## L21 SnCo₂Mn, (001) in-plane biaxial strain of +3%, no out-of-plane cell relaxation
DFT-r2SCAN results
mean NN distance: 2.629 angstrom
shortest Mn–neighbor distance in the first coordination shell: 2.629 angstrom
maximum first-shell bond length around manganese: 2.629 angstrom

## O3-MoLiO₂, under 4 GPa
DFT-r2SCAN results
density of states within about 0.2 eV of the Fermi energy: 0.232 states/eV per atom
avg. Fermi velocity vF: 6.834 10⁵ m/s

## tetragonal CuAg₂PSe₄ (I4̄)
DFT-HSE06 results
effective mass of electrons: 0.14 m_0

## cubic BiOsNb (F4̄3m), fixed NbOsSb cell
HSE12 results
remark: without LO-TO splitting
ω_max(Γ): 212 cm^-1